Computed values

amorphous SiO2 with 4.1 OH/nm², reaction O-H* + MoOCl4 → O-MoOCl3* + HCl at a full inhibitor layer of ethanol (bound by EtOH + OH* → C2H5O* + H2O; 3.4 per nm²), 1.45 nm² supercell by r²SCAN+rVV10 (remark: not checked against measurements; one patch of a glass that a learned potential made; the slab has a lower form) => transition-state level, with the zero of energy at the separated reactants 1.19 eV, E_TS − E_IS, with the adsorbed state as initial state (IS) 1.84 eV, inhibitor-induced shift in transition-state energy (inhibited minus uninhibited surface, each at its best site) 1.64 eV, ΔE, separated reactants → adsorbed products 0.66 eV, energy of the separated products relative to the separated reactants 0.29 eV
a-Si3N4 surface bearing 4.3 NH2 groups and 4.3 NH groups per nm², reaction [C11H19O2]* + Ru(tmm)(CO)3 → [C11H19O2]Ru(tmm)(CO)2* + CO (Ru(tmm)(CO)3 = tricarbonyl(trimethylenemethane)ruthenium) at a full inhibitor layer of 2,2,6,6-tetramethyl-3,5-heptanedione (enol) (bound by Hthd + NH2* → C11H19O2* + NH3; 1.7 per nm²), 1.16 nm² supercell by HSE06-D3(BJ)//r²SCAN+rVV10 (remark: not checked against measurements; an unconfirmed saddle; its edge-sharing tetrahedra may be unusually reactive; one patch of a glass that a learned potential made; the slab has a lower form) => transition-state level, with the zero of energy at the separated reactants 2.10 eV, E_TS − E_IS, with the adsorbed state as initial state (IS) 2.61 eV
bare Ru(0001) surface, reaction [C4H9S]* + Ru(tmm)(CO)3 → [C4H9S]Ru(tmm)(CO)2* + CO (Ru(tmm)(CO)3 = tricarbonyl(trimethylenemethane)ruthenium) at a full inhibitor layer of butanethiol (bound by BuSH → C4H9S* + ½ H2; 5.7 per nm²), 1.57 nm² supercell by rev-vdW-DF2//r²SCAN+rVV10 (remark: not checked against measurements; from a constrained structure, not a true saddle) => transition-state level, with the zero of energy at the separated reactants 6.54 eV, E_TS − E_IS, with the adsorbed state as initial state (IS) 6.85 eV
bare W(110) surface, reaction [C6H13S]* + Hf(NMe2)4 → NMe2* + [C6H13S]Hf(NMe2)3 (Hf(NMe2)4 = tetrakis(dimethylamido)hafnium) at a full inhibitor layer of hexanethiol (bound by HexSH → C6H13S* + ½ H2; 6.1 per nm²), less one molecule per cell,, 1.48 nm² supercell by rev-vdW-DF2//r²SCAN+rVV10 (remark: not checked against measurements; from a constrained structure, not a true saddle; the reference layer relaxed to a lower form) => transition-state level, with the zero of energy at the separated reactants 6.34 eV, E_TS − E_IS, with the adsorbed state as initial state (IS) 7.02 eV
amorphous HfO2 with 6.7 OH/nm², reaction [I]* + HfCl4 → Cl* + [I]HfCl3* at a full inhibitor layer of iodoethane (bound by EtI → C2H5* + I*; 1.7 per nm²), less one molecule per cell,, 1.19 nm² supercell by ωB97M-V//r²SCAN+rVV10 (remark: not checked against measurements; one patch of a glass that a learned potential made) => transition-state level, with the zero of energy at the separated reactants -0.39 eV, E_TS − E_IS, with the adsorbed state as initial state (IS) 2.27 eV, energy of the separated products relative to the separated reactants 0.19 eV
amorphous Al2O3 with 7.2 OH per nm², reaction [C6H13S]* + MoCl5 → Cl* + [C6H13S]MoCl4 at a full inhibitor layer of hexanethiol (bound by HexSH + OH* → C6H13S* + H2O; 4.5 per nm²), 1.11 nm² cell by HSE06-D3(BJ)//r²SCAN+rVV10 (remark: not checked against measurements; from a constrained structure, not a true saddle; its electronic state is in doubt; one patch of a glass that a learned potential made; the slab has a lower form; the top may be a constrained point on the way into the layer) => transition-state level, with the zero of energy at the separated reactants 0.18 eV
clean TiN (100) facet, reaction Mo(PhEt)2 → Mo(PhEt)* + PhEt* (Mo(PhEt)2 = bis(ethylbenzene)molybdenum), 1.16 nm² supercell by rev-vdW-DF2//r²SCAN+rVV10 (remark: r2SCAN+rVV10 missed its lab check on barriers; a structure isn't fully relaxed; from a constrained structure, not a true saddle) => transition-state level, with the zero of energy at the separated reactants 0.21 eV
OSG (SiCOH) with one methyl group per three Si atoms (modeled as Si30C10O55H30), reaction Si-CH3 + H2O → Si-OH + CH4 of one molecule with one Si-CH3 bond, representative scissile bond of 1.83 Å, attacked Si center bearing 3 O and 1 C, departing C bearing 3 H and 1 Si, angled 110°, 111° and 111° from that bond by r²SCAN on r²SCAN+rVV10 geometries (remark: barely checked against measurements; the glass is a bond-switching model; probably about 0.2 eV too low, to judge by coupled cluster on molecules) => barrier height ΔE‡ relative to the infinitely separated molecule and glass 1.84 eV, E_act with respect to the molecule's most favorable state next to the bond 2.18 eV